Calculated properties

Ru (P63/mmc), cleavage through a sheet of Al on Ru sites in the (0001) plane, 5.26 Al per nm² or 1 per 3 primitive cells of the plane, neutral cell, cut between atomic planes 2.13 Å apart; PBEsol on rescaled r²SCAN geometries (remark: not checked against measurements); relaxed work of separation (both faces together) 5.15 J/m²
Rh (Fm-3m), cleavage through a sheet of Zr on Rh sites in the (111) plane, 4.0 Zr per nm² or 1 per 4 primitive cells of the plane, neutral cell, cut between atomic planes 2.19 Å apart; r²SCAN (remark: not checked against measurements; r2SCAN probably overstates the clean faces' magnetism); relaxed work of separation (both faces together) 4.47 J/m²
titanium digermanide (Fddd), brittle cleavage parallel to the (001) crystallographic plane, C54-type structure, setting with b < a < c, cleavage between layers 2.19 Å apart, mixed Ti/Ge termination on both faces; RPBE on rescaled r²SCAN geometries (remark: not checked against measurements; the slab may have begun to change phase, so it may depend on the thickness); relaxed work of separation (both faces together, in the 1×1 cell) 2.66 J/m²
barium fluoride (Fm-3m), brittle cleavage parallel to the (100) crystallographic plane, fluorite structure, stepped cleavage in a 4.38 Å × 8.76 Å in-plane supercell; HSE06 on r²SCAN geometries (remark: not checked against measurements); relaxed work of separation (both faces together, for the lowest structure found in r2SCAN) 1.162 J/m²
aluminum nitride (F-43m), brittle cleavage parallel to the (100) crystallographic plane, cleaved between atomic layers 1.09 Å apart, one surface N-terminated and the other Al-terminated; r²SCAN+rVV10 on r²SCAN geometries (remark: not checked against measurements; may depend on the slab's thickness); relaxed work of separation (both faces together, in the 1×1 cell) 11.73 J/m²; rigid work of separation (both faces together, unrelaxed) 12.14 J/m²
Cu (Fm-3m), cleavage through a sheet of Bi on Cu sites in the (111) plane, 6.03 Bi per nm² or 1 per 3 primitive cells of the plane, neutral cell, cut between atomic planes 2.06 Å apart; r²SCAN+rVV10 on r²SCAN geometries (remark: not checked against measurements; the guests by themselves already part the crystal); relaxed work of separation (both faces together) 1.436 J/m²
zirconium (P6<sub>3</sub>/mmc), brittle cleavage parallel to the (10-10) crystallographic plane, cleaved between atomic layers spaced 1.87 Å apart; r²SCAN (remark: not checked against measurements; r2SCAN probably overstates the clean faces' magnetism); relaxed work of separation (both faces together, in the 1×1 cell) 3.57 J/m²; rigid work of separation (both faces together, unrelaxed) 3.62 J/m²; peak traction (in rigid separation) 17.6 GPa; opening at the peak traction 0.8 Å; rigid work of separation per broken bond 0.63 eV
molybdenum (Im-3m), decohesion at a (100) layer of aluminum atoms substituting for molybdenum, 1 Al per 4 primitive in-plane unit cells (planar density 2.52 × 10¹⁴ cm⁻²), electrically neutral cell, fracture plane between layers initially 1.58 Å apart; PBEsol on rescaled r²SCAN geometries (remark: not checked against measurements; may be of another magnetic state); relaxed work of separation (both faces together) 6.53 J/m²
Fe (Im-3m), cleavage through a sheet of P on Fe sites in the (100) plane, 3.22 P per nm² or 1 per 4 primitive cells of the plane, neutral cell, cut between atomic planes 1.39 Å apart; r²SCAN+rVV10 on rescaled PBEsol geometries (remark: not checked against measurements); relaxed work of separation (both faces together) 4.97 J/m²
GaNi (Pm-3m), brittle cleavage parallel to the (100) crystallographic plane, stepped cut, 4.07 × 4.07 Å cell; r²SCAN (remark: not checked against measurements; r2SCAN probably overstates the clean faces' magnetism); relaxed work of separation (both faces together, for the lowest structure found in r2SCAN) 3.56 J/m²
titanium monocarbide (Fm-3m), brittle cleavage parallel to the (111) crystallographic plane, cleaved between atomic layers 1.25 Å apart, one surface C-terminated and the other Ti-terminated; r²SCAN (remark: not checked against measurements; r2SCAN probably overstates the clean faces' magnetism; the clean faces are a reconstruction, which may need heat to form); relaxed work of separation (both faces together, in the 1×1 cell) 10.25 J/m²
beryllium selenide (F-43m), brittle cleavage parallel to the (111) crystallographic plane, stepped cut, 7.31 Å × 7.31 Å cell with a cell angle of 60°; r²SCAN (remark: not checked against measurements; may depend on the slab's thickness); relaxed work of separation (both faces together, for the lowest structure found in r2SCAN) 1.594 J/m²
boron nitride (F-43m), brittle cleavage parallel to the (110) crystallographic plane, separation between atomic layers spaced 1.28 Å, both fracture faces B–N-terminated, reconstructed with in-plane cell 2.55 × 7.22 Å; r²SCAN+rVV10 on r²SCAN geometries (remark: not checked against measurements); relaxed work of separation (both faces together, for the lowest structure found in r2SCAN) 6.28 J/m²
ZrN (Fm-3m), cleavage on the (110) plane, with a stepped cut in a cell of 4.59 × 6.49 Å; r²SCAN (remark: not checked against measurements; r2SCAN probably overstates the clean faces' magnetism); relaxed work of separation (both faces together, for the lowest structure found in r2SCAN) 4.51 J/m²
scandium (P6<sub>3</sub>/mmc), brittle cleavage parallel to the (11-20) crystallographic plane, cleaved between atomic layers spaced 1.67 Å apart; PBEsol on rescaled r²SCAN geometries (remark: not checked against measurements); relaxed work of separation (both faces together, in the 1×1 cell) 2.76 J/m²; rigid work of separation (both faces together, unrelaxed) 2.85 J/m²; peak traction (in rigid separation, estimated at r2SCAN's peak opening) 12.4 GPa
titanium monosilicide (Pnma), brittle cleavage parallel to the (100) crystallographic plane, FeB-type structure, axes b < c < a, with a stepped cut in a cell of 4.99 × 7.26 Å; r²SCAN (remark: not checked against measurements; r2SCAN probably overstates the clean faces' magnetism); relaxed work of separation (both faces together, for the lowest structure found in r2SCAN) 4.75 J/m²
aluminum (Fm-3m), decohesion at a (111) layer of nickel atoms substituting for aluminum, 1 Ni per 4 primitive in-plane unit cells (planar density 3.63 × 10¹⁴ cm⁻²), electrically neutral cell, fracture plane between layers initially 2.30 Å apart; RPBE on rescaled r²SCAN geometries (remark: not checked against measurements); relaxed work of separation (both faces together) 1.59 J/m²
BTO (P4mm), brittle cleavage parallel to the (101) crystallographic plane, tetragonal perovskite structure, cleaved between planes 0.05 Å apart, O-terminated on both sides; HSE06 on r²SCAN geometries (remark: not checked against measurements; in r2SCAN the structure is unstable, or nearly so, even before it's strained; may depend on the slab's thickness); relaxed work of separation (both faces together, in the 1×1 cell) 2.30 J/m²
gallium(III) oxide (C2/m), brittle cleavage parallel to the (010) crystallographic plane, β-gallia-type structure, axes b < c < a, β = 104°, a cut that shares one atomic plane's atoms between the two sides, with Ga and O outermost on both sides; r²SCAN+rVV10 on r²SCAN geometries (remark: not checked against measurements; a lower structure may be missing; may depend on the slab's thickness; the clean faces are a reconstruction, which may need heat to form); relaxed work of separation (both faces together, in the 1×1 cell) 3.63 J/m²
hafnium (P6<sub>3</sub>/mmc), brittle cleavage parallel to the (11-20) crystallographic plane, cleaved between atomic layers spaced 1.60 Å apart; r²SCAN (remark: not checked against measurements; r2SCAN probably overstates the clean faces' magnetism); relaxed work of separation (both faces together, in the 1×1 cell) 4.03 J/m²; rigid work of separation (both faces together, unrelaxed) 4.35 J/m²; peak traction (in rigid separation) 20.5 GPa; opening at the peak traction 0.8 Å; rigid work of separation per broken bond 0.63 eV
BZO (Pm-3m), brittle cleavage parallel to the (100) crystallographic plane, cubic perovskite, interplanar spacing 2.10 Å at the cleavage plane, asymmetric termination with Zr+O on one face and Ba+O on the other; r²SCAN+rVV10 on r²SCAN geometries (remark: not checked against measurements; may depend on the slab's thickness); relaxed work of separation (both faces together, in the 1×1 cell) 2.70 J/m²; rigid work of separation (both faces together, unrelaxed) 2.94 J/m²
Nb (Im-3m), cleavage through a sheet of interstitial H in the (110) plane, 3.24 H per nm² or 1 per 4 primitive cells of the plane, neutral cell, cut between atomic planes 2.34 Å apart; PBEsol on rescaled r²SCAN geometries (remark: not checked against measurements); relaxed work of separation (both faces together) 4.38 J/m²
molybdenum disilicide (P6<sub>2</sub>22), brittle cleavage parallel to the (10-11) crystallographic plane, C40 structure, cleavage through an atomic plane whose atoms are apportioned to both fragments, Si termination on both faces; RPBE on rescaled r²SCAN geometries (remark: not checked against measurements; may be of another magnetic state; treated as a metal, though r2SCAN gives it a small gap); relaxed work of separation (both faces together, in the 1×1 cell) 3.74 J/m²
SrO (Fm-3m), cleavage on the (210) plane, with a stepped cut in a cell of 5.16 × 11.54 Å; r²SCAN+rVV10 on r²SCAN geometries (remark: not checked against measurements; may depend on the slab's thickness); relaxed work of separation (both faces together, for the lowest structure found in r2SCAN) 2.08 J/m²